Computed values

Within RPBE//r2SCAN+rVV10, the reaction I(g) → I(surface) on initially bare W(110), after adsorbing 3.5 I per nm² (0.85 nm² cell) (remark: r2SCAN+rVV10 missed its lab check) is found to have a coverage-averaged reaction energy, 0 → this coverage of -2.92 eV.
Within rev-vdW-DF2//r2SCAN+rVV10, the reaction HCl(g) → HCl(surface, split or whole) on bare ZrO2(001) (monoclinic, rearranged, 11.2 HCl adsorbed per nm²) (1.07 nm^2 surface supercell) (remark: not checked against measurements; a rebuilt layer, which a real surface needn't reach) is found to have a coverage-averaged reaction energy, 0 → this coverage of -1.05 eV and a mean ΔE_rxn from 8.4 nm⁻² up to this coverage of -0.41 eV.